compound, system, functional, remark, result
gaseous Ta(NtBu)(NEtMe)⁻, "doublet, anion of: (tert-butylimido)(ethylmethylamido)tantalum", ωB97X-D3(BJ), -, E_ZPE 6.401 eV
gaseous GeCl2Br2⁻, "doublet, anion of: dibromodichlorogermane", ωB97X-D3(BJ), -, E_ZPE 0.099 eV; min. harmonic vib. freq. 49 cm-1; maximum harmonic vibrational wavenumber 367 cm-1
gaseous NEtMe⁻, "singlet, anion of: ethylmethylaminyl radical", ωB97X-D3(BJ), -, E_ZPE 2.820 eV
gaseous BOCl⁺, "doublet, cation of: chlorooxoboron", ωB97X-D3(BJ), -, E_ZPE 0.192 eV
gaseous GaMe2⁺, "singlet, cation of: dimethylgallium", ωB97X-D3(BJ), -, E_ZPE 1.965 eV
gaseous HfBr(NMe2)3⁻, "doublet, anion of: bromotris(dimethylamido)hafnium", ωB97X-D3(BJ), the ion is at best metastable, E_ZPE 6.626 eV
gaseous Zn(OH)(dmap), name: (1-dimethylamino-2-propoxo)(hydroxo)zinc, ωB97X-D3(BJ), -, E_ZPE 5.082 eV
gaseous GeCl3(NiPr2)⁺, "doublet, cation of: trichloro(diisopropylamino)germane", ωB97X-D3(BJ), -, E_ZPE 5.471 eV